At the r²SCAN with spin–orbit coupling level, holes in the valence band of ClHoO4W in C2/m shows a S at carrier concentration 1e+18 cm⁻³ and T = 600 K of 749 uV/K, a S at carrier concentration 1e+19 cm⁻³ and T = 600 K of 551 uV/K, a S at carrier concentration 1e+20 cm⁻³ and T = 600 K of 351 uV/K and a S at carrier concentration 1e+21 cm⁻³ and T = 600 K of 143 uV/K.

According to r²SCAN with spin–orbit coupling, electrons in the conduction band of rutile zinc fluoride has a S at carrier concentration 1e+18 cm⁻³ and T = 600 K of -481 uV/K, a S at carrier concentration 1e+19 cm⁻³ and T = 600 K of -286 uV/K and a S at carrier concentration 1e+20 cm⁻³ and T = 600 K of -114 uV/K.

At the r²SCAN with spin–orbit coupling level, electrons in the conduction band of potassium pentavanadate in P31m shows a S at carrier concentration 1e+18 cm⁻³ and T = 600 K of -758 uV/K, a S at carrier concentration 1e+19 cm⁻³ and T = 600 K of -559 uV/K, a S at carrier concentration 1e+20 cm⁻³ and T = 600 K of -361 uV/K and a S at carrier concentration 1e+21 cm⁻³ and T = 600 K of -163 uV/K.

At the HSE06 with spin–orbit coupling level, holes in the valence band of CLuRh3 in Pm-3m shows a S at carrier concentration 1e+18 cm⁻³ and T = 600 K of -7 uV/K, a S at carrier concentration 1e+19 cm⁻³ and T = 600 K of -7 uV/K, a S at carrier concentration 1e+20 cm⁻³ and T = 600 K of 1 uV/K and a S at carrier concentration 1e+21 cm⁻³ and T = 600 K of 65 uV/K.

At the HSE06 with spin–orbit coupling level, holes in the valence band of Cl2CsKO8 in R-3m (remark: The holes are so heavy that they may hop rather than move in bands, which the calculation assumes) shows a S at carrier concentration 1e+18 cm⁻³ and T = 600 K of 894 uV/K, a S at carrier concentration 1e+19 cm⁻³ and T = 600 K of 696 uV/K, a S at carrier concentration 1e+20 cm⁻³ and T = 600 K of 497 uV/K and a S at carrier concentration 1e+21 cm⁻³ and T = 600 K of 299 uV/K.

According to r²SCAN with spin–orbit coupling, electrons in ZnAs in Pbca (remark: The undoped crystal's own electrons and holes change the coefficient by 10 μV/K or more up to 10¹⁸ per cm³ at 600 K and up to 10¹⁹ at 900 K, and the second set's often at heavier doping and lower temperature too. Those values hang on the gap, and on giving electrons and holes the same relaxation time. r2SCAN usually makes a gap too narrow. HSE06 gives these bands a gap of 0.90 eV) has a S at carrier concentration 1e+18 cm⁻³ and T = 600 K of -547 uV/K, a S at carrier concentration 1e+19 cm⁻³ and T = 600 K of -363 uV/K, a S at carrier concentration 1e+20 cm⁻³ and T = 600 K of -180 uV/K and a S at carrier concentration 1e+21 cm⁻³ and T = 600 K of -63 uV/K.

According to HSE06 with spin–orbit coupling, electrons in MgZn3Se4 in I-42m has a S at carrier concentration 1e+18 cm⁻³ and T = 600 K of -346 uV/K, a S at carrier concentration 1e+19 cm⁻³ and T = 600 K of -163 uV/K and a S at carrier concentration 1e+20 cm⁻³ and T = 600 K of -49 uV/K.

According to r²SCAN with spin–orbit coupling, electrons in TmNiSb in F-43m (remark: The undoped crystal's own electrons and holes change the coefficient by 10 μV/K or more up to 10¹⁹ per cm³ at 600 K and up to 10²⁰ at 900 K, and the second set's often at heavier doping and lower temperature too. Those values, of which some even have their sign reversed, hang on the gap, and on giving electrons and holes the same relaxation time. In the DFT code and without spin-orbit coupling, HSE06 gives these bands a gap of 0.41 eV) has a S at carrier concentration 1e+18 cm⁻³ and T = 600 K of 11 uV/K, a S at carrier concentration 1e+19 cm⁻³ and T = 600 K of -312 uV/K, a S at carrier concentration 1e+20 cm⁻³ and T = 600 K of -288 uV/K and a S at carrier concentration 1e+21 cm⁻³ and T = 600 K of -110 uV/K.

At the HSE06 with spin–orbit coupling level, electrons in BiSnBS4 in P21 shows a S at carrier concentration 1e+18 cm⁻³ and T = 600 K of -735 uV/K, a S at carrier concentration 1e+19 cm⁻³ and T = 600 K of -536 uV/K, a S at carrier concentration 1e+20 cm⁻³ and T = 600 K of -339 uV/K and a S at carrier concentration 1e+21 cm⁻³ and T = 600 K of -151 uV/K.

At the r²SCAN with spin–orbit coupling level, electrons in MgCd4Se5 in R3m shows a S at carrier concentration 1e+18 cm⁻³ and T = 600 K of -321 uV/K, a S at carrier concentration 1e+19 cm⁻³ and T = 600 K of -145 uV/K and a S at carrier concentration 1e+20 cm⁻³ and T = 600 K of -40 uV/K.

At the r²SCAN with spin–orbit coupling level, holes in the valence band of Cu3S3Sc in R-3 (remark: The undoped crystal's own electrons and holes change the coefficient by 10 μV/K or more up to 10¹⁸ per cm³ at 900 K, and the second set's often at heavier doping and lower temperature too. Those values hang on the gap, and on giving electrons and holes the same relaxation time. r2SCAN usually makes a gap too narrow. HSE06 gives these bands a gap of 1.95 eV) shows a S at carrier concentration 1e+18 cm⁻³ and T = 600 K of 667 uV/K, a S at carrier concentration 1e+19 cm⁻³ and T = 600 K of 470 uV/K, a S at carrier concentration 1e+20 cm⁻³ and T = 600 K of 281 uV/K and a S at carrier concentration 1e+21 cm⁻³ and T = 600 K of 124 uV/K.

At the r²SCAN with spin–orbit coupling level, holes in the valence band of barium metasilicate in C2/c (remark: The holes are so heavy that they may hop rather than move in bands, which the calculation assumes) shows a S at carrier concentration 1e+18 cm⁻³ and T = 600 K of 794 uV/K, a S at carrier concentration 1e+19 cm⁻³ and T = 600 K of 596 uV/K, a S at carrier concentration 1e+20 cm⁻³ and T = 600 K of 397 uV/K and a S at carrier concentration 1e+21 cm⁻³ and T = 600 K of 204 uV/K.